[DFT (r2SCAN)] wurtzite gallium mononitride [P6_3mc, #186], B_Ga–H_i, q = +1: q_Bader(Ga) averaged over 2 atoms 3.5 Å from the defect center = 1.61 e